When gaseous WCp2H2 (name: bis(cyclopentadienyl)dihydridotungsten) is calculated with binary-encounter-Bethe (BEB) theory on G0W0 levels//ωB97X-D3(BJ) (remark: not checked against measurements), the electron-impact ionization rate coefficient (Maxwellian electrons, kT = 2 eV) is 2.8e-15 m³/s, the electron-impact ionization rate coefficient (Maxwellian electrons, kT = 3 eV) is 1.4e-14 m³/s, the electron-impact ionization rate coefficient (Maxwellian electrons, kT = 5 eV) is 6.5e-14 m³/s and the electron-impact ionization rate coefficient (Maxwellian electrons, kT = 10 eV) is 2.7e-13 m³/s.
When Br bound to the N vacancy in titanium aluminum nitride (TiAlN2) (space group I41/amd, tetragonal) (Br next to 3 Al, 3 Ti and 10 N, vacancy formation included, Br from HBr releasing H2, removed N referenced to the pure element) is calculated with PBEsol on rescaled r2SCAN geometries (remark: not checked against measurements), the solution energy (without zero-point energy) is 7.80 eV and the solution energy (with zero-point energy from r2SCAN) is 7.82 eV.
We ran LAK on r2SCAN geometries on an In atom (bonded to 5 O; 3.41 Å from the defect) at interstitial H (charge -1; as a hydroxyl; nearest metals Zn at 2.4 Å, Zn at 2.4 Å, Zn at 2.5 Å, In at 2.5 Å and In at 3.1 Å) in a-In-Zn-O (cation ratio In:Zn = 5:1) (remark: such values missed their lab check, which had only other elements; a learned potential made the glass; metals trap two of the electrons, and in HSE06 such forms are almost never as stable as charge +1; includes a lasting rearrangement of the glass) and found that its quadrupole coupling C_Q of ¹¹⁵In is -235 MHz.
When an ordered monolayer of the thiol C18H38S (R-SH → RS* + H*, R = octadecyl, H* on a surface anion) on alpha-phase Al2O3 with a clean exposed (0001) plane (2-molecule cell, 3.41 molecules/nm²) is calculated with rev-vdW-DF2 (remark: not checked against measurements), the reaction energy per molecule (from the uncoated surface and the gas, negative if favourable) is -2.88 eV and the reaction energy per area (from the uncoated surface and the gas, negative if favourable) is -9.8 eV/nm².
When the aqueous conversion of [Sn(C2H3O2)2(OH)2(H2O)2] (octahedral, singlet, ligand bound by 2 carboxyl O) to [Sn(C2H3O2)2(OH)2] (octahedral, singlet, ligand bound by 4 carboxyl O) (balanced by liquid water; ligand, in any protonation state: acetate) is calculated with r2SCAN-D4/SMD//B3LYP-D4 with no outer waters (remark: not checked against measurements), the standard Gibbs energy change at 25 °C is -1.2 kJ/mol.
We ran r2SCAN+rVV10 on the ligand transfer Cl* + BBr3 → Br* + BClBr2, which hands Br to a top Cu atom (originally bonded to 3 Cl) on CuCl (110) surface (surface unit cell of 1.60 nm²) (remark: the ligand ends on another atom; the whole slab distorted, so it may not be the real surface) and found that its Br-Cu distance in the product between the atoms that were meant to bond is 3.18 Å.
We ran r2SCAN+rVV10 on the reaction O-H* + LaCp3 → O-La(C5H5)2* + CpH (first ligand exchange) on hydroxylated hexagonal La2O3(0001) (10.0 OH nm⁻²) (surface cell area 1.20 nm²) (remark: not checked against measurements) and found that its adsorption energy before reaction (negative if bound) is -2.08 eV, its reaction energy (from the separated reactants to the separated products) is -0.89 eV, its reaction energy (from the separated reactants to the separated products, at the best site found) is -1.17 eV, its reaction energy (from the separated reactants to the adsorbed products, before desorption) is -1.56 eV and its desorption energy of the gaseous product is 0.67 eV.
When EtSH adsorbed on bare rutile GeO2(110) (coverage 0.93 × 10¹⁴ cm⁻², molecular state) is calculated with r2SCAN+rVV10, the shortest bond from adsorbate S to surface Ge is 2.45 Å, the shortest hydrogen bond (S-H···O, from the adsorbate's H to the acceptor) is 1.99 Å and the largest change in S-H bond length on adsorption is 0.024 Å.
When gaseous SnCl2(py) (name: dichloro(pyridine)tin) is calculated with binary-encounter-Bethe (BEB) theory on G0W0 levels//ωB97X-D3(BJ) (remark: not checked against measurements), the electron energy at the peak of the ionization cross section is 67 eV.
We ran PBE0-D3(BJ)/SMD//B3LYP-D4 on wet-chemical Ge-Si bond oxidation in SiGe (Ge(OH)3-SiH3 cluster) by aqueous H2O2 containing HF (3 additional explicit water molecules, 1 M preassociated etchant, stepwise oxidation) (remark: this method missed its lab check; in ωB97M-V/SMD it lies below a neighboring minimum, so is no barrier from that side) and found that its Gibbs energy of the third transition state relative to the separated reactants (2 H transfers, 25 °C) is 11.1 kJ/mol.
We ran r2SCAN-D4//ωB97X-D3(BJ) on the reactant complex of the gas-phase ligand exchange Ni(acac)2 + SiH(CH3)3 → NiH(acac) + Si(CH3)3(OC(CH3)(CHC(CH3)(O))) (triplet; acac: acetylacetonate) (remark: not checked against measurements; a ground state's spin is unsure) and found that its enthalpy at 298 K relative to the separated reactants is -32.9 kJ/mol.
When an O atom (bonded to 1 Ga and 3 Zn; 3.45 Å from the defect) at an O vacancy (charge 0; the missing O was bonded to 4 Zn; nearest metals Zn at 1.6 Å, Zn at 1.8 Å, Zn at 1.8 Å, Zn at 2.9 Å and Zn at 3.1 Å) in amorphous indium gallium zinc oxide with an atomic ratio of In:Ga:Zn = 1:3:6 is calculated with r2SCAN (remark: not checked against measurements; a learned potential made the glass; with the core hole its sign may differ), the initial-state O 1s binding-energy shift (relative to its element's mean in the defect-free film) is 0.36 eV and the initial-state O 1s binding-energy shift (relative to the same atom without the defect) is -0.01 eV.
We ran PBE0-D3(BJ)//ωB97X-D3(BJ) on the RC for the gas-phase protolysis Sc(N(CH3)2)3 + CH3OH → Sc(N(CH3)2)2(CH3O) + HN(CH3)2 (S = 0) (remark: not checked against measurements) and found that its enthalpy at 298 K relative to the separated reactants is -88.6 kJ/mol.
We ran binary-encounter-Bethe (BEB) theory on G0W0 levels//ωB97X-D3(BJ) on gaseous SiH3F (name: fluorosilane) (remark: this method missed its lab check) and found that its peak total electron-impact ionization cross section is 5.03 Å².
We ran rev-vdW-DF2 on the band of the torsion of OH bonded to Si (the lower in wavenumber of 2 such; one mode per cell) at the reacting site after the step O-SiMe3* + SiH2(NEt2)2 → O-SiH2(NEt2)* + SiMe3(NEt2) (earlier: SiMe3(NMe2) binds at O-H and loses NMe2 as HNMe2) on α-cristobalite SiO2(101) with 4.9 single silanols per nm² (1.6 nm² cell) (remark: not checked against measurements; the product may have lower forms) and found that its infrared intensity (per cell, field normal to the surface) is 1.2 km/mol.
When bond-breaking attack by aqueous OH⁻, with N(CH3)4⁺ present, on the Si–C bond of the low-k SiOCH model cluster Si(OSiH3)(OH)2–CH3 (3 more waters included explicitly, 1 mol dm⁻³ etchant with its components already associated, proceeds associatively) is calculated with ωB97M-V/SMD//B3LYP-D4 (remark: this method missed its lab check), the electronic energy of the reactant complex relative to the separated reactants is -84.7 kJ/mol, the electronic energy of the first transition state relative to the separated reactants (Si-O forms) is -28.8 kJ/mol, the electronic energy of the intermediate relative to the separated reactants (adduct) is -55.4 kJ/mol, the electronic energy of the second transition state relative to the separated reactants (Si-C breaks and H transfer) is 53.3 kJ/mol and the electronic energy of the product complex relative to the separated reactants is -169.6 kJ/mol.